Calculated properties

Q: What does r²SCAN+D3(BJ) give for monoclinic In2Sb2SeSTe4 [P2/m]?
A: The density ρ is 6.169 g cm⁻³, the mean nearest-neighbour distance is 2.898 Å, the cell parameter a is 7.184 Å, the b is 4.138 Å, the cell length c is 10.19 Å and the conventional unit-cell parameter β is 103.5 °.

Task: estimate the DFT (r2SCAN) result for tetragonal PdAgSn4 [P4/mmm].
Answer: density ρ 7.934 g cm⁻³, mean nearest-neighbour distance 2.840 Å, cell parameter a 4.700 Å, cell length c 6.530 Å and average distance from the Ag site to its 8 nearest neighbors 2.894 Å

Task: estimate the DFT (r2SCAN) result for Pt2PdGa [Fmmm].
Answer: density ρ 15.80 g cm⁻³, mean nearest-neighbour distance 2.581 Å, cell parameter a 7.638 Å, b 7.793 Å, cell length c 7.997 Å and average distance from the Ga site to its 12 nearest neighbors 2.770 Å

Task: estimate the r²SCAN+rVV10 result for monoclinic AlSiTe3 [C2/m].
Answer: density ρ 4.972 g cm⁻³, mean nearest-neighbour distance 2.530 Å, cell parameter a 6.855 Å, b 11.88 Å, cell length c 7.530 Å and conventional unit-cell parameter β 107.5 °

Q: What does DFT (r2SCAN) give for orthorhombic LaGaSi [Pmmm]?
A: The density ρ is 5.819 g cm⁻³, the mean nearest-neighbour distance is 2.687 Å, the cell parameter a is 4.170 Å, the b is 4.485 Å, the cell length c is 7.223 Å and the average distance from the La site to its 12 nearest neighbors is 3.290 Å.

Q: What does DFT (r2SCAN) give for orthorhombic LiCd2InSe2S2 [Fmm2]?
A: The density ρ is 4.579 g cm⁻³, the mean nearest-neighbour distance is 2.511 Å, the cell parameter a is 8.379 Å, the b is 8.402 Å, the cell length c is 11.72 Å and the average distance from the Li site to its 4 nearest neighbors is 2.507 Å.

Task: estimate the DFT (r2SCAN) result for Zr6AlGa2N3 [C2/m].
Answer: density ρ 6.462 g cm⁻³, mean nearest-neighbour distance 2.434 Å, cell parameter a 5.635 Å, b 9.751 Å, cell length c 7.313 Å and conventional unit-cell parameter β 104.8 °

Q: What does DFT (r2SCAN) give for KLiCdO2 [P3m1]?
A: The density ρ is 4.338 g cm⁻³, the mean nearest-neighbour distance is 2.237 Å, the cell parameter a is 3.492 Å, the cell length c is 6.905 Å and the average distance from the O site to its 4 nearest neighbors is 2.209 Å.